Relaxed structures from a DFT study of Pd on Ga's site in GaAs (F-43m)

They can include metastable forms and reference structures, such as a clean host or a free molecule. Learned potentials proposed many of the starting structures, and made any amorphous part.

A periodic cell (As128Ga127Pd, charge -1), relaxed in r2SCAN:
256
Lattice="-11.3357 11.3357 11.3357 11.3357 -11.3357 11.3357 11.3357 11.3357 -11.3357" pbc="T T T"
As 9.865 12.601 -9.861
Ga 11.371 8.604 -8.527
Ga 8.419 11.347 -8.42
As 7.084 7.099 -7.084
As 12.751 7.123 -7.095
As 9.902 9.929 -7.065
As 7.021 12.764 -7.021
Ga 5.673 5.673 -5.673
Ga 11.343 5.693 -5.679
Ga 8.501 8.507 -5.657
Ga 8.49 14.172 -5.655
Ga 5.626 11.337 -5.626
As 7.096 4.258 -4.259
As 12.75 4.263 -4.258
As 4.246 7.073 -4.246
As 9.92 7.089 -4.244
As 7.071 9.917 -4.238
As 4.219 12.763 -4.219
As 9.913 12.752 -4.242
Ga 2.834 5.639 -2.834
Ga 8.506 5.669 -2.834
Ga 14.169 5.667 -2.83
Ga 5.659 8.494 -2.827
Ga 11.337 8.507 -2.83
Ga 2.814 11.336 -2.814
Ga 8.491 11.34 -2.829
Ga 5.65 14.186 -2.821
Ga 2.812 17.059 -2.812
As 4.243 4.217 -1.416
As 9.921 4.25 -1.417
As 15.58 4.247 -1.415
As 1.412 7.052 -1.412
As 7.078 7.075 -1.415
As 12.753 7.087 -1.414
As 4.238 9.911 -1.411
As 9.913 9.921 -1.414
As 1.407 12.765 -1.407
As 7.071 12.759 -1.413
As 4.235 15.617 -1.412
As 1.402 18.504 -1.403
Pd 0.002 0.02 0.002
Ga 5.675 0.001 0
Ga 11.335 0.001 0
Ga 16.996 0.001 0
Ga 2.812 2.736 -0.036
Ga 19.861 2.733 0.036
Ga 8.506 2.83 -0.001
Ga 14.165 2.83 0.002
Ga 0 5.609 0
Ga 5.658 5.646 -0.007
Ga 17.014 5.644 0.007
Ga 11.335 5.668 0
Ga 2.824 8.48 -0.002
Ga 8.494 8.499 -0.001
Ga 0 11.336 0
Ga 5.654 11.336 0
Ga 2.824 14.192 0.003
Ga 8.493 14.174 0.002
Ga 0 17.063 0.001
As 7.093 -1.415 1.422
As 12.75 -1.415 1.423
As 18.402 -1.407 1.433
As 4.27 1.408 1.434
As 9.921 1.416 1.423
As 15.577 1.416 1.422
As 1.403 4.168 1.403
As 7.091 4.248 1.416
As 12.749 4.25 1.418
As 18.43 4.215 1.416
As -1.412 7.052 1.412
As 4.235 7.055 1.413
As 9.918 7.087 1.414
As 15.594 7.074 1.415
As 1.407 9.907 1.408
As 7.071 9.913 1.413
As -1.407 12.765 1.407
As 4.238 12.762 1.412
As 9.912 12.752 1.415
As 1.412 15.62 1.413
As -1.404 18.505 1.403
As 1.464 -1.258 1.465
Ga 5.68 -2.834 2.846
Ga 11.337 -2.837 2.842
Ga 16.993 -2.828 2.834
Ga 8.507 -0.003 2.845
Ga 14.164 0.004 2.845
Ga -0.036 2.736 2.813
Ga 5.679 2.829 2.835
Ga 11.334 2.838 2.842
Ga 16.99 2.836 2.846
Ga -2.834 5.639 2.834
Ga 2.812 5.613 2.813
Ga 8.502 5.668 2.83
Ga 14.165 5.669 2.834
Ga -0.003 8.48 2.824
Ga 5.65 8.486 2.822
Ga 11.334 8.507 2.83
Ga -2.814 11.336 2.814
Ga 2.814 11.336 2.815
Ga 8.491 11.332 2.829
Ga 0.003 14.192 2.825
Ga 5.66 14.178 2.828
Ga 2.834 17.034 2.834
Ga -2.813 17.059 2.813
Ga 2.912 -0.011 2.912
As -1.416 4.217 4.243
As -4.247 7.073 4.247
As 1.412 7.055 4.235
As 7.077 7.079 4.24
As 12.751 7.089 4.245
As -1.411 9.91 4.239
As 4.22 9.91 4.221
As 9.913 9.92 4.243
As -4.22 12.762 4.22
As 1.411 12.762 4.239
As 7.072 12.755 4.239
As -1.412 15.617 4.235
As 4.246 15.599 4.246
As 7.096 -4.257 4.259
As 4.313 -1.427 4.313
As 9.923 -1.423 4.265
As 15.574 -1.418 4.264
As 1.433 1.408 4.271
As 7.097 1.419 4.264
As 12.748 1.423 4.265
As 4.251 4.238 4.252
As 9.921 4.262 4.258
As 15.575 4.258 4.259
Ga -5.626 11.337 5.626
Ga 5.627 11.335 5.627
Ga 5.673 -5.672 5.673
Ga 2.845 -2.834 5.681
Ga 8.514 -2.85 5.685
Ga 14.163 -2.841 5.676
Ga 0 0.001 5.675
Ga 5.708 0 5.709
Ga 11.335 0.001 5.682
Ga 2.834 2.829 5.679
Ga 8.508 2.843 5.676
Ga 14.157 2.851 5.686
Ga -0.007 5.646 5.659
Ga -5.674 5.672 5.673
Ga 5.663 5.664 5.663
Ga 11.328 5.692 5.679
Ga -2.828 8.494 5.66
Ga 2.821 8.486 5.651
Ga 8.49 8.501 5.655
Ga 0 11.336 5.654
Ga -2.822 14.187 5.65
Ga 2.828 14.178 5.66
Ga 8.502 14.164 5.658
As 7.022 9.908 7.023
As -7.021 12.765 7.021
As 4.258 -4.256 7.096
As 9.923 -4.281 7.101
As 1.422 -1.415 7.094
As 7.115 -1.426 7.115
As 12.747 -1.425 7.097
As 4.264 1.419 7.098
As 9.924 1.426 7.097
As 1.415 4.247 7.092
As -4.259 4.258 7.096
As 7.089 4.264 7.09
As 12.748 4.282 7.101
As -7.085 7.099 7.085
As -1.415 7.075 7.078
As 4.24 7.079 7.077
As 9.92 7.121 7.094
As -4.239 9.917 7.072
As 1.413 9.913 7.071
As 9.902 12.742 7.068
As -1.413 12.759 7.071
As 4.239 12.755 7.073
As 7.084 15.573 7.085
Ga -8.42 11.347 8.42
Ga 8.425 11.32 8.425
Ga 8.523 -5.723 8.523
Ga 11.338 -2.856 8.512
Ga 5.685 -2.85 8.514
Ga 2.844 -0.003 8.507
Ga 8.521 0.001 8.521
Ga -0.002 2.83 8.506
Ga 5.676 2.843 8.508
Ga 11.333 2.857 8.512
Ga -2.834 5.669 8.506
Ga 2.829 5.667 8.502
Ga 8.502 5.698 8.502
Ga -5.657 8.507 8.502
Ga -0.002 8.499 8.494
Ga 5.655 8.501 8.49
Ga 11.297 8.603 8.527
Ga -2.829 11.34 8.491
Ga 2.829 11.332 8.491
Ga -5.655 14.172 8.49
Ga 0.001 14.174 8.494
Ga 5.658 14.164 8.502
As 9.933 -7.168 9.933
As 7.1 -4.281 9.924
As 4.265 -1.423 9.923
As 9.928 -1.429 9.928
As 1.423 1.416 9.921
As 7.097 1.426 9.925
As -1.418 4.25 9.922
As 4.258 4.262 9.921
As 9.924 4.285 9.924
As -4.245 7.089 9.921
As 1.414 7.087 9.918
As 7.093 7.121 9.92
As -7.065 9.929 9.902
As -1.415 9.921 9.913
As 4.242 9.92 9.914
As 9.872 10.074 9.873
As -9.861 12.601 9.866
As 7.067 12.742 9.902
As -4.243 12.752 9.913
As 1.414 12.752 9.913
Ga 8.511 -2.856 11.338
Ga 2.842 -2.837 11.337
Ga 0 0.001 11.336
Ga 5.681 0.001 11.336
Ga 2.842 2.838 11.334
Ga 8.511 2.857 11.333
Ga -5.68 5.693 11.343
Ga 0 5.668 11.336
Ga 5.678 5.692 11.329
Ga -2.83 8.507 11.337
Ga 2.83 8.507 11.334
Ga 8.526 8.603 11.297
Ga -8.528 8.604 11.371
As 7.097 -1.425 12.747
As 4.264 1.423 12.749
As 1.417 4.25 12.75
As 7.1 4.282 12.748
As 1.423 -1.415 12.75
As -4.259 4.263 12.751
As -7.095 7.123 12.751
As -1.414 7.087 12.753
As 4.244 7.089 12.751
Ga 5.675 -2.841 14.164
Ga 2.844 0.004 14.164
Ga 0.001 2.83 14.166
Ga 5.685 2.851 14.157
Ga -2.83 5.667 14.17
Ga 2.833 5.669 14.165
As 4.263 -1.418 15.575
As 1.422 1.416 15.578
As -1.416 4.247 15.581
As 4.258 4.258 15.575
As 1.415 7.074 15.594
Ga 2.834 -2.828 16.993
Ga 0 0.001 16.997
Ga 2.845 2.836 16.99
Ga 0.007 5.644 17.014
As 1.432 -1.407 18.402
As 1.416 4.215 18.43
Ga 0.036 2.733 19.862

A periodic cell (As128Ga127Pd, charge -1), relaxed in HSE06:
256
Lattice="-11.3671 11.3671 11.3671 11.3671 -11.3671 11.3671 11.3671 11.3671 -11.3671" pbc="T T T"
As 9.887 12.619 -9.887
Ga 11.404 8.633 -8.553
Ga 8.437 11.369 -8.437
As 7.103 7.117 -7.103
As 12.785 7.144 -7.116
As 9.929 9.954 -7.081
As 7.04 12.798 -7.04
Ga 5.688 5.687 -5.688
Ga 11.374 5.709 -5.696
Ga 8.524 8.528 -5.67
Ga 8.514 14.209 -5.67
Ga 5.678 17.054 -5.678
Ga 5.641 11.366 -5.641
As 7.115 4.268 -4.27
As 12.785 4.274 -4.271
As 4.257 7.09 -4.257
As 9.947 7.107 -4.255
As 9.94 12.786 -4.252
As 7.096 15.635 -4.252
As 7.091 9.943 -4.249
As 4.231 12.797 -4.231
Ga 2.841 5.651 -2.841
Ga 8.529 5.683 -2.841
Ga 14.208 5.683 -2.838
Ga 5.674 8.516 -2.835
Ga 11.368 8.529 -2.837
Ga 2.821 11.366 -2.821
Ga 8.513 11.37 -2.835
Ga 5.665 14.225 -2.829
Ga 2.819 17.108 -2.819
As 4.251 4.223 -1.419
As 9.949 4.26 -1.421
As 15.622 4.259 -1.419
As 1.415 7.068 -1.415
As 7.096 7.092 -1.418
As 12.788 7.106 -1.417
As 4.249 9.936 -1.415
As 9.939 9.947 -1.418
As 1.411 12.8 -1.411
As 7.089 12.793 -1.416
As 4.245 15.661 -1.416
As 1.406 18.559 -1.406
Pd 0 0.015 0.001
Ga 5.692 -0.001 0
Ga 11.367 -0.001 0
Ga 17.041 -0.001 0
Ga 2.816 2.734 -0.037
Ga 19.917 2.734 0.038
Ga 8.53 2.837 -0.001
Ga 14.203 2.837 0.001
Ga -0.001 5.621 0
Ga 5.671 5.657 -0.007
Ga 11.367 5.683 0
Ga 17.062 5.657 0.007
Ga 2.831 8.501 -0.002
Ga 8.516 8.52 -0.001
Ga -0.001 11.366 0
Ga 5.668 11.366 0
Ga 2.831 14.232 0.003
Ga 8.516 14.213 0.002
Ga 0 17.112 0
As 7.114 -1.421 1.427
As 12.784 -1.42 1.428
As 18.448 -1.413 1.438
As 4.285 1.411 1.438
As 9.949 1.419 1.428
As 15.619 1.419 1.427
As 1.406 4.173 1.406
As 18.482 4.222 1.419
As 7.112 4.259 1.42
As 12.784 4.26 1.422
As -1.416 7.068 1.416
As 4.245 7.072 1.417
As 9.945 7.106 1.418
As 15.638 7.092 1.418
As 1.411 9.933 1.412
As 7.089 9.939 1.417
As -1.412 12.8 1.411
As 4.249 12.797 1.415
As 9.939 12.786 1.418
As 1.415 15.665 1.416
As -1.407 18.559 1.406
As 1.473 -1.25 1.473
Ga 17.037 -2.839 2.842
Ga -0.038 2.734 2.817
Ga 5.696 2.837 2.842
Ga 2.819 5.625 2.82
Ga -2.842 5.651 2.842
Ga 8.526 5.683 2.838
Ga 14.204 5.683 2.841
Ga -0.003 8.501 2.832
Ga 5.665 8.508 2.83
Ga 11.365 8.529 2.837
Ga -2.822 11.366 2.822
Ga 2.822 11.367 2.822
Ga 8.513 11.363 2.836
Ga 0.002 14.232 2.832
Ga 5.674 14.217 2.835
Ga -2.82 17.108 2.82
Ga 2.841 17.082 2.842
Ga 5.696 -2.843 2.853
Ga 11.368 -2.847 2.851
Ga 2.925 -0.005 2.926
Ga 8.531 -0.004 2.853
Ga 14.202 0.003 2.853
Ga 11.365 2.846 2.851
Ga 17.037 2.842 2.853
As 1.416 7.072 4.246
As -1.415 9.936 4.25
As 4.232 9.936 4.233
As -4.232 12.797 4.232
As 7.091 12.79 4.25
As -1.417 15.661 4.246
As 7.114 -4.269 4.27
As 4.325 -1.432 4.326
As 9.95 -1.428 4.278
As 15.616 -1.424 4.276
As 1.437 1.411 4.286
As 7.117 1.423 4.276
As 12.783 1.426 4.278
As -1.419 4.223 4.252
As 4.263 4.249 4.264
As 9.948 4.274 4.272
As 15.618 4.268 4.27
As -4.258 7.09 4.258
As 7.097 7.098 4.252
As 12.786 7.107 4.255
As 9.94 9.947 4.253
As 1.414 12.797 4.25
As 4.257 15.643 4.257
Ga -5.642 11.366 5.642
Ga 5.642 11.367 5.643
Ga 5.688 -5.688 5.689
Ga 8.537 -2.859 5.702
Ga 14.202 -2.851 5.693
Ga 2.852 -2.843 5.697
Ga -0.001 -0.001 5.693
Ga 5.724 0 5.725
Ga 11.367 -0.001 5.698
Ga 2.842 2.837 5.697
Ga 8.531 2.85 5.693
Ga 14.196 2.858 5.702
Ga -0.007 5.657 5.672
Ga 5.678 5.679 5.679
Ga 11.36 5.709 5.696
Ga -2.836 8.516 5.675
Ga 2.829 8.508 5.666
Ga 8.514 8.524 5.671
Ga 0 11.366 5.669
Ga -2.83 14.225 5.666
Ga 2.835 14.217 5.675
Ga 8.524 14.204 5.671
As 7.041 9.935 7.042
As -7.041 12.798 7.04
As 4.269 -4.269 7.115
As 9.95 -4.295 7.121
As 1.426 -1.421 7.115
As 7.134 -1.431 7.135
As 12.781 -1.431 7.118
As 4.275 1.423 7.118
As 9.952 1.429 7.118
As 1.419 4.259 7.112
As 7.109 4.275 7.11
As 12.783 4.293 7.121
As -7.104 7.117 7.104
As -1.419 7.092 7.096
As 4.251 7.098 7.097
As 9.948 7.144 7.116
As -4.25 9.943 7.091
As 1.416 9.939 7.09
As -1.417 12.794 7.09
As 4.249 12.79 7.091
As 9.929 12.778 7.082
As 7.103 15.616 7.104
Ga -8.438 11.369 8.438
Ga 8.441 11.361 8.442
Ga 8.547 -5.742 8.548
Ga 5.701 -2.859 8.538
Ga 11.369 -2.866 8.536
Ga 2.853 -0.004 8.532
Ga 8.545 0 8.545
Ga -0.002 2.837 8.53
Ga 5.692 2.85 8.532
Ga 11.364 2.865 8.536
Ga -2.841 5.683 8.53
Ga 2.837 5.683 8.526
Ga 8.525 5.715 8.526
Ga -5.671 8.528 8.525
Ga -0.002 8.52 8.517
Ga 5.67 8.524 8.515
Ga -2.836 11.37 8.514
Ga 2.835 11.363 8.514
Ga -5.671 14.209 8.515
Ga 0.001 14.213 8.516
Ga 5.671 14.204 8.525
Ga 11.328 8.633 8.553
As 1.427 1.419 9.949
As -1.422 4.26 9.95
As 4.271 4.274 9.949
As -4.255 7.107 9.948
As 1.417 7.106 9.946
As 7.115 7.144 9.949
As -1.418 9.947 9.94
As 4.252 9.947 9.941
As -7.082 9.954 9.93
As 9.894 10.117 9.895
As -9.888 12.619 9.888
As -4.253 12.786 9.941
As 1.417 12.786 9.94
As 7.082 12.778 9.93
As 9.961 -7.194 9.961
As 7.121 -4.295 9.951
As 4.277 -1.428 9.951
As 9.955 -1.434 9.956
As 7.117 1.429 9.952
As 9.951 4.297 9.952
Ga 8.552 8.633 11.329
Ga 8.535 -2.866 11.37
Ga 2.85 -2.847 11.369
Ga -0.001 -0.001 11.367
Ga 5.698 -0.001 11.367
Ga 2.85 2.846 11.366
Ga 8.535 2.865 11.365
Ga -5.697 5.709 11.374
Ga -0.001 5.683 11.367
Ga 5.696 5.709 11.36
Ga -2.837 8.529 11.369
Ga 2.836 8.529 11.366
Ga -8.553 8.633 11.405
As 1.427 -1.42 12.785
As 7.117 -1.431 12.782
As 4.277 1.426 12.784
As -4.272 4.274 12.786
As 1.421 4.26 12.785
As 7.121 4.293 12.784
As -7.117 7.144 12.786
As -1.418 7.106 12.789
As 4.254 7.107 12.787
Ga 5.692 -2.851 14.202
Ga 2.853 0.003 14.203
Ga 0.001 2.837 14.204
Ga 5.701 2.858 14.197
Ga -2.839 5.683 14.208
Ga 2.84 5.683 14.205
As 4.275 -1.424 15.617
As 1.426 1.419 15.62
As -1.42 4.259 15.622
As 4.27 4.268 15.619
As 1.418 7.092 15.638
Ga 2.842 -2.839 17.038
Ga 0 -0.001 17.042
Ga 2.852 2.842 17.037
Ga 0.006 5.657 17.063
As 1.437 -1.413 18.449
As 1.418 4.222 18.483
Ga 0.037 2.734 19.918

A periodic cell (As128Ga127Pd, charge -1, net moment 2 μB), relaxed in HSE06:
256
Lattice="-11.3671 11.3671 11.3671 11.3671 -11.3671 11.3671 11.3671 11.3671 -11.3671" pbc="T T T"
Ga 8.54 11.369 -8.51
As 9.953 9.942 -7.097
As 7.109 12.793 -7.1
Ga 8.528 8.519 -5.679
Ga 14.205 8.519 -5.688
Ga 5.687 11.369 -5.682
As 4.265 7.102 -4.262
As 9.946 7.093 -4.263
As 15.624 7.097 -4.267
As 7.106 9.945 -4.261
As 12.78 9.942 -4.27
As 4.266 12.792 -4.261
Ga 5.687 2.841 -2.84
Ga 2.841 5.685 -2.839
Ga 8.525 5.669 -2.842
Ga 14.202 5.671 -2.848
Ga 5.683 8.524 -2.839
Ga 11.362 8.519 -2.845
Ga 2.844 11.37 -2.839
Ga 8.525 11.37 -2.842
Ga 5.69 14.218 -2.843
Ga 2.844 17.052 -2.842
As 1.421 1.425 -1.416
As 12.801 1.418 -1.418
As 18.476 1.421 -1.416
As 9.951 4.248 -1.427
As 4.263 4.263 -1.419
As 15.628 4.258 -1.422
As 1.421 7.107 -1.419
As 7.105 7.1 -1.422
As 12.783 7.097 -1.425
As 4.262 9.946 -1.419
As 9.945 9.945 -1.423
As 1.421 12.786 -1.419
As 7.103 12.79 -1.42
As 4.263 15.63 -1.42
As 1.421 18.469 -1.418
Ga 0.001 0.002 0.004
Ga 5.687 0.003 -0.004
Ga 17.084 -0.002 0.034
Ga 8.524 2.841 -0.004
Ga 14.205 2.838 0.002
Ga 2.839 2.851 0.007
Ga 5.678 5.688 0.005
Ga 11.362 5.675 -0.005
Ga 17.046 5.679 -0.004
Ga 2.832 8.535 0.009
Ga 8.522 8.524 0
Ga 14.2 8.521 -0.007
Ga -0.005 11.368 0.008
Ga 5.679 11.37 0.004
Ga 2.842 14.208 0.005
Ga 0.004 17.042 0.006
As 1.421 -1.422 1.423
As 7.104 -1.421 1.419
As 12.79 -1.422 1.421
As 18.496 -1.426 1.446
As -1.417 1.426 1.426
As 4.262 1.423 1.421
As 9.945 1.419 1.419
As 15.634 1.421 1.426
As 1.421 4.277 1.428
As 7.103 4.263 1.42
As 12.785 4.261 1.423
As 18.469 4.261 1.419
As 4.258 7.112 1.425
As 9.945 7.102 1.419
As 15.619 7.099 1.415
As 1.412 9.949 1.43
As 7.102 9.946 1.421
As 12.785 9.946 1.417
As 4.254 12.783 1.429
As 1.415 15.615 1.428
As -1.417 18.464 1.426
As 4.261 18.467 1.422
Ga 11.367 -2.84 2.84
Ga 2.84 0.003 2.843
Ga 8.522 0.003 2.84
Ga 14.211 -0.002 2.842
Ga 11.363 2.839 2.841
Ga 17.05 2.842 2.844
Ga -0.001 2.854 2.846
Ga 5.676 2.851 2.844
Ga 8.522 5.685 2.842
Ga 14.203 5.681 2.841
Ga 11.365 8.525 2.84
Ga 8.523 11.37 2.839
Ga 5.679 14.208 2.841
Ga -2.836 17.038 2.849
Ga 2.841 17.036 2.842
Ga 0.004 19.886 2.845
Ga 17.057 -2.847 2.851
Ga 2.823 5.717 2.86
Ga 5.674 8.535 2.851
Ga -0.052 8.561 2.852
Ga 2.813 11.379 2.871
Ga 0.01 14.169 2.866
As -1.498 10.006 4.187
As 12.787 -4.261 4.264
As 4.26 -1.422 4.262
As 9.943 -1.42 4.262
As 15.633 -1.421 4.266
As 1.42 1.427 4.263
As 7.1 1.425 4.262
As 12.786 1.418 4.262
As -1.419 4.278 4.265
As 4.255 4.277 4.262
As 9.945 4.263 4.263
As 15.625 4.261 4.263
As 7.102 7.107 4.263
As 12.786 7.106 4.263
As 1.408 7.154 4.275
As 4.254 9.949 4.272
As 9.944 9.947 4.26
As 1.369 12.739 4.315
As 7.102 12.786 4.263
As -1.422 15.612 4.262
As 4.256 15.615 4.268
As -4.258 18.464 4.268
As 1.42 18.46 4.264
Ga -2.833 8.561 5.632
Ga 11.366 -5.683 5.684
Ga 8.522 -2.842 5.682
Ga 14.211 -2.842 5.685
Ga -0.001 0.003 5.684
Ga 5.679 0.002 5.682
Ga 11.366 -0.003 5.684
Ga 8.526 2.839 5.684
Ga 14.207 2.839 5.683
Ga -2.839 2.854 5.684
Ga 2.838 2.854 5.684
Ga -0.001 5.715 5.684
Ga 5.686 5.684 5.689
Ga 11.366 5.684 5.684
Ga 17.047 5.684 5.679
Ga 8.523 8.527 5.684
Ga 2.831 8.561 5.735
Pd 0 11.214 5.684
Ga -5.677 11.368 5.679
Ga 5.676 11.368 5.688
Ga 11.367 11.364 5.684
Ga -2.819 14.169 5.694
Ga 2.818 14.169 5.674
Ga 8.523 14.206 5.681
Ga -5.679 17.042 5.689
Ga -0.001 17.029 5.684
Ga 5.678 17.042 5.679
As 12.787 -7.104 7.106
As 9.946 -4.261 7.104
As 7.1 -1.421 7.102
As 12.79 -1.42 7.106
As -1.421 1.427 7.104
As 4.257 1.426 7.1
As 9.947 1.418 7.105
As -4.256 4.277 7.105
As 1.418 4.277 7.102
As 7.108 4.261 7.104
As 12.788 4.263 7.105
As -7.103 7.107 7.105
As 4.273 7.101 7.11
As 9.947 7.106 7.104
As -1.409 7.154 7.092
As -4.255 9.949 7.096
As 7.104 9.945 7.107
As -1.37 12.739 7.053
As -7.103 12.786 7.105
As 4.265 12.785 7.118
As 9.945 12.785 7.104
As -4.257 15.615 7.099
As 1.421 15.612 7.105
As 1.497 10.006 7.181
Ga 8.524 -5.686 8.52
Ga 5.676 -2.847 8.517
Ga 11.366 -2.84 8.528
Ga 2.826 0.002 8.511
Ga 8.522 -0.002 8.526
Ga 5.683 2.842 8.523
Ga 11.37 2.839 8.527
Ga 0 2.854 8.522
Ga -2.824 5.717 8.507
Ga 2.846 5.689 8.531
Ga 8.53 5.681 8.527
Ga -5.675 8.535 8.517
Ga 5.692 8.519 8.536
Ga 11.368 8.525 8.528
Ga 0.051 8.561 8.515
Ga -8.524 11.37 8.528
Ga -2.814 11.38 8.497
Ga 8.524 11.365 8.528
Ga -0.011 14.169 8.502
Ga 5.685 14.206 8.523
Ga 2.906 11.346 8.591
As 9.946 -7.106 9.942
As 7.097 -4.268 9.936
As 4.237 -1.426 9.922
As 9.943 -1.422 9.946
As 1.416 1.426 9.941
As 7.099 1.421 9.942
As -1.422 4.277 9.939
As 4.264 4.261 9.948
As 9.948 4.261 9.945
As -4.26 7.112 9.943
As -7.103 9.946 9.946
As -1.413 9.949 9.938
As -4.256 12.783 9.939
As 1.426 7.102 9.957
As 7.114 7.099 9.953
As 4.317 9.934 10.002
As 9.948 9.946 9.95
Ga 5.649 -0.002 11.334
Ga 8.527 -8.525 11.368
Ga 11.361 -5.683 11.364
Ga 8.515 -2.848 11.358
Ga -0.002 0.002 11.363
Ga 2.839 2.842 11.367
Ga 8.528 2.838 11.366
Ga -2.841 2.851 11.36
Ga -5.679 5.688 11.363
Ga 0.005 5.685 11.37
Ga 5.687 5.679 11.372
Ga -8.523 8.524 11.368
Ga -2.834 8.535 11.358
Ga 2.851 8.519 11.376
Ga 8.533 8.521 11.375
Ga 0.004 11.368 11.36
As 7.048 -1.433 12.733
As 9.94 -4.266 12.778
As -1.422 1.425 12.784
As 4.257 1.421 12.783
As 9.932 1.417 12.786
As -4.264 4.263 12.787
As 1.42 4.261 12.792
As 7.105 4.258 12.789
As -1.422 7.107 12.787
As 4.268 7.099 12.799
Ga 8.46 -0.022 14.144
Ga 8.519 -5.678 14.204
Ga 5.674 -2.848 14.199
Ga 2.842 -0.002 14.207
Ga 0 2.839 14.211
Ga 5.681 2.838 14.212
Ga -2.842 5.685 14.206
Ga 2.842 5.681 14.214
Ga -5.685 8.524 14.207
As 7.093 -4.266 15.624
As 4.262 -1.422 15.628
As 1.421 1.418 15.631
As 7.101 1.417 15.616
As -1.421 4.263 15.629
As 4.26 4.261 15.633
As -4.266 7.102 15.629
Ga 2.843 -2.84 17.05
Ga 2.842 2.839 17.054
As 1.421 -1.42 18.474
As -4.261 4.261 18.469
Ga -0.001 2.839 19.891
